Simulation summary

We ran ωB97M-V//ωB97X-D3(BJ) on the gas-phase dissociative ionization e⁻ + TaF5(NMe3) → TaF4(NMe3) + F⁺ + 2 e⁻ (remark: not checked against measurements) and found that its thermochemical threshold energy at 0 K is 23.65 eV. When O_i in amorphous Ga₂O₃ (at a site where it rests at charge 0 as a peroxide ion, with O bonded to Ga at 2.14 Å, Ga at 2.16 Å, and O bonded to Ga at 1.84 Å) is calculated with DD-PBE0 (remark: a learned potential made the glass; not checked against measurements, and a related check on crystals missed; a single hole may be bound too weakly; one site in one model), the effective correlation energy U is -1.02 eV. When the CH₃NC(CH₃)NCH* ⟶ CH₃NC(CH₃)N* + CH* dissociation on the mixed Ru/Si-terminated (110) facet of RuSi (CsCl type) is calculated with optB88-vdW//rev-vdW-DF2 (remark: the same calculation in rev-vdW-DF2 missed its lab check), the activation barrier from the adsorbed reactant is 0.92 eV. We ran r2SCAN+rVV10//rev-vdW-DF2 on the surface reaction CH₂CHCH₂* → CH₂CCH₂* + H* on the Ni-terminated δ-Ni₂Si(100) surface (axes b < a < c) (remark: not checked against measurements) and found that its reaction energy (each species adsorbed separately) is 0.72 eV. We ran r2SCAN+rVV10 on a free-standing (101) film of 6 cation layers cut from polar orthorhombic (Pca21) Hf0.5Zr0.5O2 (polar axis c, Hf and Zr in alternate planes, with 1 × (F⁻ added on the positive face and O replaced by F on the negative face) per 37 Å² cell) (remark: the same calculation in HSE06 missed its lab check; the k-mesh can miss a band edge) and found that its ionisation energy (from the bulk band edge, polarization's positive face) is 7.28 eV and its ionisation energy (from the bulk band edge, polarization's negative face) is 7.60 eV. We ran HSE06 ΔSCF on r2SCAN geometries on an In atom (neighbours O at 2.09, 2.12, 2.15, 2.20 and 2.32 Å; nearest metal Zn at 2.86 Å; 3.5 Å from the defect) at interstitial H (charge +1; as a hydroxyl; nearest metals Zn at 2.3 Å, Zn at 2.5 Å, Zn at 2.5 Å, In at 2.6 Å and In at 2.7 Å) in amorphous indium gallium zinc oxide with an atomic ratio of In:Ga:Zn = 3:1:2 (remark: not checked against measurements; a learned potential made the glass; without the cell's charged background, about 0.2 eV higher per unit of positive charge) and found that its core-level In 3d binding-energy shift (relative to its element's mean in the defect-free film) is 0.25 eV. We ran r2SCAN with a full core hole on an O atom (neighbours Ga at 1.87 Å (which has 4 O), Zn at 2.07 Å (4 O), Zn at 2.07 Å (4 O), In at 2.24 Å (5 O)) in amorphous indium gallium zinc oxide with an atomic ratio of In:Ga:Zn = 1:3:6 (defect-free, quenched sample 3, 1 eV broadening, energy scale calibrated to ZnO's measured peak) (remark: not checked against measurements; a learned potential made the glass) and found that its peak cross-section of the O K-edge absorption (1st of 3 peaks) is 1.43 Mb, its peak cross-section of the O K-edge absorption (2nd of 3 peaks) is 0.69 Mb and its peak cross-section of the O K-edge absorption (3rd of 3 peaks) is 0.56 Mb. When the reaction O-H* + HfI4 → O-HfI3* + HI at a full inhibitor layer of trimethoxy(propyl)silane (bound by Si(nPr)(OMe)3 + H* → SiC5H13O2* + CH4O; 2.5 per nm²) on a-HfO₂ with a surface OH coverage of 6.7 per nm² (1.19 nm² cell) is calculated with optB88-vdW//r2SCAN+rVV10 (remark: not checked against measurements; an unconfirmed saddle; one patch of a glass that a learned potential made), the transition-state energy (relative to the separated reactants) is 0.49 eV, the activation barrier (from the adsorbed state) is 1.23 eV and the shift of the transition-state energy by the inhibitor (inhibited less uninhibited surface, each at its best site) is 2.47 eV. We ran r2SCAN on N_O in a-InGaZnO₄ (cooling rate 3 K/ps) (at an O site originally bonded to Zn at 1.96 Å, Ga at 2.02 Å, In at 2.19 Å, In at 2.26 Å) (remark: a learned potential made the glass; not checked against measurements, and a related check on crystals missed; one site in one model) and found that its reaction energy of filling the O vacancy (negative if favourable) (from ½N2, charge 0 when empty and -1 when filled, Fermi level at the conduction band minimum) is -0.23 eV and its reaction energy of filling the O vacancy (negative if favourable) (from ½N2, charge +2 when empty and -1 when filled, Fermi level at the conduction band minimum) is 0.71 eV. When the (V_O–Ga_Ge) defect complex in rutile germanium oxide (#136) (charge +1, atom: O with 2 Ge at 1.79 to 1.99 Å and 1 Ga at 1.88 Å, 1.9 Å from the defect) is calculated with HSE06 ΔSCF on r2SCAN geometries (remark: such values missed their lab check), the core-level O 1s binding-energy shift (relative to the perfect crystal) is 0.55 eV. When the band of the antisymmetric deformation of SiH3 bonded to O (2 modes per cell) at the reacting site after the step O-H* + SiH3(NiPr2) → O-SiH3* + HNiPr2 on α-cristobalite SiO2(101) with 4.9 single silanols per nm² (1.6 nm² cell) is calculated with r2SCAN+rVV10 (remark: not checked against measurements; the product may have lower forms), the infrared intensity (per cell, field normal to the surface) is 3.3 km/mol. When the reaction Zr(acac)4* → Zr vacancy + Zr(acac)4(g) at a top Zr atom (originally bonded to 6 F) on β-ZrF₄(1̄11) slab (1.80 nm² cell) is calculated with ωB97M-V//r2SCAN+rVV10 (remark: not checked against measurements; a state may be metastable), the desorption energy of the etch product is 2.77 eV. When CH₃O* → HCHO* + H* on Rh(111) is calculated with harmonic transition-state theory on optB88-vdW//rev-vdW-DF2 (remark: the same calculation in rev-vdW-DF2 missed its lab check on barriers), the log10 of the forward rate constant in s⁻¹ (200 °C) is 6.9, the log10 of the forward rate constant in s⁻¹ (300 °C) is 7.9, the log10 of the forward rate constant in s⁻¹ (400 °C) is 8.7 and the log10 of the backward rate constant in s⁻¹ (300 °C, per site at unit coverages) is 6.8. We ran PBEsol on polar orthorhombic (Pca21) Hf0.5Zr0.5O2 with Al on 6.25% of the cation sites and compensating vacancies on 1.56% of the O sites ((111) film at -1% biaxial strain, one quasi-random Hf15Zr15Al2O63 cell, uniform polarization reversal with oxygen crossing the cation planes, through Pbcm) (remark: not checked against measurements) and found that its switching barrier is 134.3 meV per formula unit, its energy of the reversed state relative to the start, with the dopants left in place is 8.8 meV per formula unit and its spontaneous polarization (half the charge switched along c) is 71.3 μC/cm². We ran RPBE on interstitial oxygen at an asymmetric 64° grain boundary in hexagonal close-packed ruthenium, boundary planes (8 9̄ 1 12)/(3 2 5̄ 1̄8) (site ranked 64 of 159 from the most stable by a learned potential, 0.8 solute atoms per nm²) (remark: not checked against measurements) and found that its segregation energy from its most stable site in bulk Ru (negative if bound) is -1.33 eV. When the Ge_C defect in Si₂CN₄ (silicon carbodiimide nitride) (#41) is calculated with r2SCAN with HSE06 band edges (remark: the host's gap may be too narrow), the transition level above valence band (0/-1) is 2.79 eV, the transition level below conduction band (0/-1) is 2.98 eV, the transition level above valence band (-1/-2) is 4.01 eV and the transition level below conduction band (-1/-2) is 1.76 eV. When the reaction Si-O + HF → Si-F + H-O of one molecule with one Si-O bond in methylated silica glass (SiCOH) with three Si atoms per methyl group (simulation cell Si₃₀C₁₀O₅₅H₃₀) (at one 1.6 Å bond picked as typical, with the attacked Si bonded to 4 O, and the leaving O to 2 Si at an angle of 164° to the bond) is calculated with r2SCAN on r2SCAN+rVV10 geometries (remark: the same calculation in r2SCAN+rVV10 missed its lab check on reaction energies; the glass is a bond-switching model), the reaction energy (from the free gas and the empty glass, negative if favourable) is 0.03 eV. When an adsorbed H atom on γ-TiAl(110) with Al termination is calculated with rev-vdW-DF2 (remark: this method missed its lab check), the formation energy (against H2(g)) is -0.57 eV. When the Ca_Ge defect in zinc-blende Ge₀.₅Si₀.₅ (#216) (ordered model, charge -2, Ca relaxed off the site, no free-carrier scattering, 1e20 defects/cm³) is calculated with r2SCAN + T-matrix and Boltzmann transport (remark: this method missed its lab check on dopants that give free carriers; the real, disordered material conducts heat much less well; rough, as an atom is too loosely held to be harmonic), the mean phonon-defect scattering rate from the force-constant change alone (0.5 THz) is 0.10 ns⁻¹, the mean phonon-defect scattering rate from the force-constant change alone (1 THz) is 2.1 ns⁻¹, the mean phonon-defect scattering rate from the force-constant change alone (1.5 THz) is 190 ns⁻¹, the mean phonon-defect scattering rate from the force-constant change alone (2 THz) is 84 ns⁻¹, the mean phonon-defect scattering rate from the force-constant change alone (3 THz) is 160 ns⁻¹ and the mean phonon-defect scattering rate from the force-constant change alone (4 THz) is 130 ns⁻¹. We ran LAK on r2SCAN geometries on a Ga atom (neighbours O at 1.84, 1.85 and 1.87 Å; nearest metal Ga at 2.75 Å; 1.77 Å from the defect) with the most spin in its sphere at an O vacancy (charge +1; the missing O was bonded to 2 In and 2 Ga; nearest metals Ga at 1.8 Å, In at 2.1 Å, In at 2.2 Å, Ga at 2.5 Å and Ga at 3.8 Å) in amorphous In-Ga oxide (In:Ga = 1:2) (remark: not checked against measurements; a learned potential made the glass; the isotropic part lacks core polarization; this form is never the stable one in HSE06) and found that its isotropic ⁶⁹Ga hyperfine coupling is 1526 MHz, its principal ⁶⁹Ga hyperfine value (smallest in size) is 1458 MHz, its principal ⁶⁹Ga hyperfine value (middle in size) is 1463 MHz and its principal ⁶⁹Ga hyperfine value (largest in size) is 1658 MHz. When Ru(Me-amd)(CO) adsorbed on Al-terminated RuAl(100) (Me-amd: N,N'-dimethylacetamidinate) is calculated with RPBE//rev-vdW-DF2 (remark: the same calculation in rev-vdW-DF2 missed its lab check), the formation energy (against Ru(s), CH4(g), NH3(g), H2O(g) and H2(g)) is 6.18 eV. When the gas-phase reaction Al(dmap)I2 → Al(CH3N(CH2)CH3)I2 + CH3CHO (dmap: 1-dimethylamino-2-propoxide) is calculated with PBE0-D3(BJ) (remark: the same calculation in ωB97M-V missed its lab check on main-group barriers; the saddle lies below the separated products), the activation enthalpy at 298 K (one step) is 258.0 kJ/mol and the activation entropy at 298 K and 1 bar (one step) is 20 J/(mol K). When the Ir_C defect in C (carbon) (#227) (in its lowest form at each charge) is calculated with DD-r2SCAN, the transition level above valence band (+1/0) is 3.28 eV, the pressure coefficient of the transition level's height above the valence band (+1/0) is 4 meV/GPa and the pressure coefficient of the transition level's depth below the conduction band (+1/0) is 2 meV/GPa. When the reaction O-H* + Ru(EtCp)2 → O-Ru(EtCp)* + EtCpH (Ru(EtCp)2 = bis(ethylcyclopentadienyl)ruthenium) at a full inhibitor layer of trimethoxy(propyl)silane (bound by Si(nPr)(OMe)3 + H* → SiC5H13O2* + CH4O; 1.6 per nm²), less one molecule per cell, on a-Ta₂O₅ with a surface OH coverage of 4.7 per nm² (1.27 nm² cell, gas at 10 Pa) is calculated with transition-state theory on HSE06-D3(BJ)//r2SCAN+rVV10 (remark: not checked against measurements; one patch of a glass that a learned potential made; the slab has a lower form; with estimated vibrations), the Arrhenius activation energy of desorption of the gaseous product (250 °C) is 1.75 eV and the log10 of the rate constant of desorption of the gaseous product in s⁻¹ (250 °C) is 2.8.